| crystal | space group | theory | remark | energy of mixing from RbCdInBr6 and RbCdInI6 in the P312 structure [meV/atom] |
|---|---|---|---|---|
| RbCdInIBr5 | P1 | HSE06 | doubtful: the cell and its end members may not have kept one structure | -0.171 |